DFT results

crystal & space group & case & theory & remark & result \\
\hline
SrAuSi2 & Cmcm, No. 63 & - & r2SCAN+SOC & doubtful: it includes the strain energy of another functional's geometry & formation enthalpy -0.5 eV/atom \\
Li2MoS4 & Fd-3m, No. 227 & - & B3PW91 & - & calculated band-gap energy 2.0 eV \\
Ti2Al3Pt3 & R-3m, No. 166 & - & r2SCAN meta-GGA & doubtful: the average over energy may be far from the value at the Fermi level itself, and can even change the other way & average DOS within approximately ±0.4 eV of the Fermi level 0.595 states/eV per atom \\
Mg3Y3RhAgAu & P-6, No. 174 & - & LAK & - & average DOS within approximately ±0.2 eV of the Fermi level 0.790 states/eV per atom \\
yuanjiangite (AuSn) & - & (0001) in-plane biaxial strain of +2% & AM05 & - & average DOS within approximately ±0.2 eV of the Fermi level 0.339 states/eV per atom; mean magnitude of the group velocity on the Fermi surface 11.51 10⁵ m/s; strain energy per atom 8.810 meV atom⁻¹; avg. in-plane stress (+ = tension) 2.920 GPa \\
InGa6Sb4As3 & R3m, No. 160 & - & DFT (PBEsol) & - & cell volume per atom 27 A^3/atom \\
Au3Mg4 & I4/mmm, No. 139 & (110) in-plane biaxial strain of +3.6% & HSE06 hybrid DFT & - & average DOS within approximately ±0.2 eV of the Fermi level 0.278 states/eV per atom; strain energy per atom 19.46 meV atom⁻¹; avg. in-plane stress (+ = tension) 4.194 GPa \\
Ni2AuSn4 & R-3m, No. 166 & at 4 GPa & r2SCAN meta-GGA & - & ΔV/V -3.543 % \\
Cs4BiAsO5 & Cm, No. 8 & - & DFT (PBEsol) & - & lowest optical phonon frequency at Γ (imaginary shown as negative) 18.24 cm⁻¹; orientationally averaged electronic relative permittivity εr,∞ 3.461; E_onset (α = 10 μm⁻¹) 2.798 eV; reflectivity at 589 nm 12.92 %; refractive index at 589 nm 2.122; extinction coefficient at 589 nm 0.000 \\
Tl2MnSnTe4 & I-42m, No. 121 & (001) in-plane biaxial strain of -2% & HSE06 hybrid DFT & - & total magnetic moment per atom 0.0 Bohr magnetons per atom \\
Hf2FeCu & P4/mmm, No. 123 & - & r2SCAN-L & - & average DOS within approximately ±0.2 eV of the Fermi level 0.703 states/eV per atom; mean magnitude of the group velocity on the Fermi surface 3.232 10⁵ m/s \\
pyrite LiO2 & - & - & r2SCAN meta-GGA & - & average DOS within approximately ±0.4 eV of the Fermi level 1.222 states/eV per atom \\